{"formula": "c-indium oxide", "case": "iron dopant on an indium site, 6-fold O-coordinated In site, mean distance 2.19 Å, total magnetic moment 4 μB for q = +1 and 5 μB for q = 0", "xc": "DD-r2SCAN", "remark": "such values missed their lab check", "vertical emission energy if radiative (electron capture at charge +1) [eV]": 1.54, "vertical photoionization energy (electron release from charge 0) [eV]": 3.33}
{"formula": "low-cristobalite SiO2(101) carrying 4.9 single silanol (≡Si–OH) sites per nm²", "case": "etch step (*O)3SiCl + HF(g) → (*O)2SiClF + *OH (HF breaking the Si-O back bond), A_cell = 1.63 nm²", "xc": "HSE06-D3(BJ)//r2SCAN+rVV10 with a CCSD(T) cluster correction", "remark": "not checked against measurements", "adsorption energy before reaction (negative if bound) [eV]": -0.59, "reaction energy (from the separated reactants to the product) [eV]": 0.71}
{"formula": "amorphous Al2O3 film surface carrying 7.2 fluorine atoms per nm²", "case": "ligand transfer F* + TiCl4 → Cl* + TiFCl3, which hands Cl to a top Al atom (originally bonded to 2 O and 2 F), 1.11 nm² slab cell", "xc": "RPBE//r2SCAN+rVV10", "remark": "r2SCAN+rVV10 missed its lab check on barriers; a higher saddle may lie on the way; a lower path may exist; much of the barrier may be the way back from a partly reacted state; one patch of a glass that a learned potential made; the surface is metastable, as it has a lower form; this method's largest rise lies between other states", "activation barrier (from the adsorbed state) [eV]": 0.17, "transition-state energy (relative to the separated reactants) [eV]": 0.65, "reverse barrier (from the adsorbed products) [eV]": 0.46, "overall barrier (largest rise from any state to a later one, desorption included) [eV]": 0.72}
{"formula": "Si-doped Σ9 (221)[1-10] symmetric tilt grain boundary of fcc Cu", "case": "A = 0.77 nm² per solute", "xc": "DFT-r2SCAN", "remark": "only its sign was checked against measurements", "Rice-Wang change in the work of separation per solute atom (negative if embrittling) (solute at its most stable site on either fracture surface) [eV]": -0.20, "change in the work of separation per area (solute at its most stable site on either fracture surface) [J/m²]": -0.04}
{"formula": "wurtzite GaN with Y on 8.33% of the cation sites", "case": "(0001) film at +1% biaxial strain, one quasi-random Ga44Y4N48 cell, uniform polarization reversal through the layered hexagonal structure", "xc": "r2SCAN+rVV10", "remark": "not checked against measurements", "switching barrier [meV per formula unit]": 461.3, "energy of the reversed state relative to the start, with the dopants left in place [meV per formula unit]": 0.3}
{"formula": "amorphous In-Ga-Zn oxide (In:Ga:Zn = 1:3:2)", "case": "O atom (bonded to 1 In, 1 Ga and 1 Zn; 2.57 Å from the defect) at interstitial H (charge -1; as H on metal; nearest metals Zn at 1.7 Å, Zn at 1.7 Å, Ga at 2.8 Å, Ga at 3.0 Å and Ga at 3.4 Å)", "xc": "DFT-r2SCAN", "remark": "not checked against measurements; a learned potential made the glass; usually not the lowest form at this charge; without the cell's charged background, about 0.2 eV higher per unit of positive charge; with the core hole its sign may differ", "initial-state O 1s binding-energy shift (relative to its element's mean in the defect-free film) [eV]": -0.48, "initial-state O 1s binding-energy shift (relative to the same atom without the defect) [eV]": -0.32}
{"formula": "wurtzite zinc oxide", "case": "zinc monovacancy neighboring a nitrogen dopant on an oxygen site, charge +1, spin 1, about C1 symmetry, nucleus: N with 1 O at 1.24 Å and 3 Zn at 2.14 to 2.19 Å, part of the defect and with the most spin", "xc": "DFT-HSE06", "net p spin on the atom (in its PAW sphere) [electrons]": 0.561}
{"formula": "C", "sg": "Fd-3m", "case": "In on C's site, charge +1, 2 unpaired electrons, no free-carrier scattering, 1e20 defects/cm³", "xc": "PBEsol (partly with r2SCAN force constants) + T-matrix and Boltzmann transport", "remark": "the same calculation in r2SCAN missed its lab check on dopants that give free carriers; leaves out scattering by the defect's spin or reorientation; rough, as its spin state depends on the k-points", "mean phonon-defect scattering rate (4 THz) [ns⁻¹]": 26, "mean phonon-defect scattering rate (6 THz) [ns⁻¹]": 590, "mean phonon-defect scattering rate (8 THz) [ns⁻¹]": 100, "mean phonon-defect scattering rate (12 THz) [ns⁻¹]": 210, "mean phonon-defect scattering rate (16 THz) [ns⁻¹]": 180, "mean phonon-defect scattering rate (24 THz) [ns⁻¹]": 140}
{"formula": "F on O's site in amorphous In-Ga-Zn oxide (In:Ga:Zn = 1:2:1)", "case": "at an O site originally bonded to Ga at 1.83 Å, Zn at 1.91 Å, Ga at 1.97 Å, Fermi level at the conduction band minimum, against ½F2 and ½O2", "xc": "HSE06 (relaxed in HSE06)", "remark": "a learned potential made the glass; not checked against measurements; one site in one model; may include the glass's own relaxation", "formation energy (charge +1) [eV]": -0.44}
{"formula": "OH-covered monoclinic HfO2(-111) (2.3 terminal OH nm⁻², 2.3 bridging OH nm⁻²)", "case": "band of the O-H stretch of hydrogen-bonded OH bonded to two Hf (3 modes per cell) at the reacting site before the step O-H* + HfI4 → O-HfI3* + HI, 1.3 nm² per periodic cell", "xc": "r2SCAN+rVV10", "remark": "such values missed their lab check in r2SCAN+rVV10", "harmonic wavenumber of the band's lowest mode [cm-1]": 3109, "harmonic wavenumber of the band's highest mode [cm-1]": 3114}
{"formula": "gaseous triisopropoxoaluminium (Al(OiPr)3)", "case": "Al atom (bonded to 3 O), gas phase, single molecule", "xc": "HSE06 ΔSCF on r2SCAN+rVV10 geometries", "remark": "its lab check passed, but lacked some of these elements; its calibration, in a metal, may not carry over", "core-level Al 2p3/2 binding energy (from the vacuum level, calibrated to one measured line) [eV]": 79.89}
{"formula": "β-phase Si3N4(10-10) with surface group densities of 4.5 nm⁻² (NH2) and 4.5 nm⁻² (NH)", "case": "reaction NH2* + HCOOH → O2CH* + NH3 (surface group's replacement), in-plane supercell area 1.32 nm²", "xc": "transition-state theory on rev-vdW-DF2//r2SCAN+rVV10", "remark": "not checked against measurements; a barrierless path may exist", "log10 of the rate of crossing the barrier in s⁻¹ (from the gas at 1 Torr, per free site, 200 °C)": -1.1, "log10 of the rate of crossing the barrier in s⁻¹ (from the gas at 1 Torr, per free site, 300 °C)": -0.8, "log10 of the rate of crossing the barrier in s⁻¹ (from the gas at 1 Torr, per free site, 400 °C)": -0.5, "log10 of the rate constant of crossing the barrier in s⁻¹ (from the adsorbed state, 100 °C)": -1.8, "log10 of the rate constant of crossing the barrier in s⁻¹ (from the adsorbed state, 200 °C)": 1.2, "log10 of the rate constant of crossing the barrier in s⁻¹ (from the adsorbed state, 300 °C)": 3.1}
{"formula": "gaseous 1,5-cyclooctadiene (cod)", "case": "C atom (bonded to 2 H and 2 C; one of 4 alike), gas phase, single molecule", "xc": "RPBE ΔSCF on r2SCAN+rVV10 geometries", "core-level C 1s binding energy (from the vacuum level, calibrated to one measured line) [eV]": 290.41, "core-level C 1s binding-energy shift (relative to C bonded to 4 H in gaseous CH4) [eV]": -0.43}
{"formula": "rutile titanium dioxide", "sg": "P42/mnm", "case": "bismuth dopant on a titanium site", "xc": "DD-RSH-CAM", "remark": "spin-orbit coupling matters here, and is left out; this method missed its lab check", "transition level above valence band (+1/-1) [eV]": 2.36, "transition level below conduction band (+1/-1) [eV]": 1.72}
{"formula": "platinum dialuminide", "sg": "Fm-3m", "case": "N bound to the Pt vacancy, vacancy creation plus N insertion beside 4 Al, NH3 dissociating to supply N and give off H2, removed Pt at the pure element's chemical potential", "xc": "r2SCAN+rVV10 on rescaled r2SCAN geometries", "remark": "not checked against measurements", "solution energy (without zero-point energy) [eV]": 3.22, "solution energy (with zero-point energy from r2SCAN) [eV]": 2.77}
{"formula": "H-transfer step from adsorbed AlHF to the Mo(110) surface, AlHF* → AlF* + H*", "xc": "optB88-vdW//rev-vdW-DF2", "remark": "this method puts whole depositions too far uphill", "reaction energy (each species adsorbed separately) [eV]": -0.31}